| formula | case | theory | remark | ¹⁷O quadrupolar coupling constant C_Q [MHz] |
|---|---|---|---|---|
| amorphous InGaZnO4 with a low mass density of 4.75 g cm⁻³ | O atom (bonded to 2 In and 2 Zn; to 2 In, 1 Ga and 1 Zn without the defect; 2.18 Å from the defect) at an O vacancy holding one H (charge -1; as H on metal; the missing O was bonded to 1 In, 1 Ga and 2 Zn; nearest metals Zn at 1.7 Å, Ga at 2.0 Å, Zn at 2.3 Å, In at 2.5 Å and Zn at 3.2 Å) | LAK on r2SCAN geometries | such values missed their lab check; a learned potential made the glass; it may ionize in a larger cell; metals trap two of the electrons, and in HSE06 such forms are almost never as stable as charge +1 | -1.19 |